[r²SCAN] Hf2RuAl3 [P63/mmc]: volume = 16.7 Å³/atom
[HSE06] Y-Au-Pb compound YAuPb [P6_3/mmc]: elastic constant C33 = 85.35 GPa, elastic constant C44 = 33.81 GPa, Poisson's ratio (Hill average) = 0.303, longitudinal speed of sound in a polycrystal = 3.274 km/s, transverse speed of sound in a polycrystal = 1.740 km/s, elastic Debye temperature = 199.3 K